Computed values

RPBE + Boltzmann transport gives ditantalum nitride [#164] (remark: the same calculation in r2SCAN missed its lab check) an electron-phonon resistivity at 295 K along [100] of 21.0 uOhm cm, a phonon-limited electrical resistivity along c at 295 K of 12.6 uOhm cm and a direction-averaged phonon-limited resistivity at 295 K of 17.1 uOhm cm.